hexagonal Ta2NbN3 (tantalum niobium nitride) (P-62c) by PBE (remark: without LO-TO splitting) => maximum zone-center phonon frequency (no LO-TO splitting) 666 cm^-1
trigonal FeCoNi intermetallic (P3m1) by PET-OMat-S (machine-learned potential) (remark: without LO-TO splitting) => maximum zone-center phonon frequency (no LO-TO splitting) 269 cm^-1
orthorhombic WMoGe2Si2 (Amm2) by PET-OMat-S (machine-learned potential) (remark: without LO-TO splitting) => maximum zone-center phonon frequency (no LO-TO splitting) 352 cm^-1
rhombohedral ordered Cs0.5K0.5Br (R-3m) by PBE (remark: without LO-TO splitting) => maximum zone-center phonon frequency (no LO-TO splitting) 108 cm^-1
WMo3 (C2/m) by MACE-MPA-0 (machine-learned potential) (remark: without LO-TO splitting) => maximum zone-center phonon frequency (no LO-TO splitting) 244 cm^-1
tetragonal HfTi2N3 (hafnium titanium nitride) (I4/mmm) by MACE-MPA-0 (machine-learned potential) (remark: without LO-TO splitting) => maximum zone-center phonon frequency (no LO-TO splitting) 561 cm^-1
NbVAs4 (Cm) by PBE (remark: without LO-TO splitting) => maximum zone-center phonon frequency (no LO-TO splitting) 316 cm^-1
tetragonal Ni2Cu3Al5 intermetallic (P4/mmm) by PBE (remark: without LO-TO splitting) => maximum zone-center phonon frequency (no LO-TO splitting) 342 cm^-1
MoNi (P4/mmm) by SevenNet-0 (machine-learned potential) (remark: doubtful: it relaxed to a cell whose proportions differ from the given one's by over 8%; without LO-TO splitting) => maximum zone-center phonon frequency (no LO-TO splitting) 219 cm^-1
trigonal LiSbTe2 (P-3m1) by PBE (remark: without LO-TO splitting) => maximum zone-center phonon frequency (no LO-TO splitting) 233 cm^-1
orthorhombic ordered GaP0.4As0.6 (Imm2) by PBEsol (remark: without LO-TO splitting) => maximum zone-center phonon frequency (no LO-TO splitting) 364 cm^-1
rhombohedral ScAlO3 (scandium aluminum oxide) (R-3) by LDA (remark: without LO-TO splitting) => maximum zone-center phonon frequency (no LO-TO splitting) 707 cm^-1
rhombohedral LiNbS3 (lithium niobium sulfide) (R-3) by PBEsol (remark: without LO-TO splitting) => maximum zone-center phonon frequency (no LO-TO splitting) 397 cm^-1
HfZrN2 (P-6m2) by PBE (remark: without LO-TO splitting) => maximum zone-center phonon frequency (no LO-TO splitting) 630 cm^-1
trigonal TaSiC2 (P3m1) by PBE (remark: without LO-TO splitting) => maximum zone-center phonon frequency (no LO-TO splitting) 712 cm^-1
tetragonal AuInSn2 intermetallic (P4/mmm) by PBEsol (remark: without LO-TO splitting) => maximum zone-center phonon frequency (no LO-TO splitting) 112 cm^-1